Calculated properties

* Cs3Cu2MnBr8 (space group P-3m1, no. 164): r2SCAN+U+rVV10 Vzz at the Cu nucleus -5.36 ×10²¹ V/m², copper electric field gradient (EFG) asymmetry parameter 0.00, Cu quadrupolar coupling constant CQ (absolute value) 28.5 MHz, highest Cu NQR frequency 14.3 MHz, Vzz at the Mn nucleus -0.53 ×10²¹ V/m², manganese electric field gradient (EFG) asymmetry parameter 0.00
* YPO4·2H2O (space group C2/c): r2SCAN+rVV10 Vzz at the Y nucleus -2.85 ×10²¹ V/m², yttrium electric field gradient (EFG) asymmetry parameter 0.95, Vzz at the P nucleus -1.04 ×10²¹ V/m², phosphorus electric field gradient (EFG) asymmetry parameter 0.62